- rhombohedral Ag1 Co2 Ge4 (No. 166): LDA density of states within about 0.2 eV of the Fermi energy 0.440 states/eV per atom
- orthorhombic Bi1 La2 Te1 (No. 67), biaxially strained by -0.75% in the (001) plane: r2SCAN unit-cell edge length a 9.242 angstrom, cell length b 13.07 angstrom, c-axis lattice parameter 9.353 angstrom, ρ 7.226 g/cm^3, average nearest-neighbor distance 3.264 angstrom, shortest Te–neighbor distance in the first coordination shell 3.267 angstrom